formula, space group, functional, result, lab value
Cr1 Fe1 H2 O4, #14, r2SCAN+rVV10, shear modulus 112 GPa; Young's modulus 281 GPa, -
Mg2 Ni4 O8 Pt1, #139, r2SCAN+U, density 6.73 g/cm³; energy above competing phases 12 meV/atom, -
Pb2SiO4, P21, GGA-PBE, formation energy -1.8 eV per atom, Pb2SiO4 (phase not stated): formation enthalpy -1309 kJ/mol (crystalline state)
Ba5 Sb3, #140, r2SCAN meta-GGA, magnetic moment 0.2 μB per atom, -
B1 O3 Tl1, #167, GGA-PBE, computed band gap 0.5 eV, -
F1 H1 I2 Si1, #11, r2SCAN+D4, computed band gap 4.0 eV, -
CdSc₂S₄ thiospinel, -, HSE06 hybrid DFT, computed least direct gap 1.96 eV, "optical gap 2.3 eV (spinel, optical absorption)"
LaNi2Zn, R-3m, r2SCAN meta-GGA, volume 16 Å³ per atom, -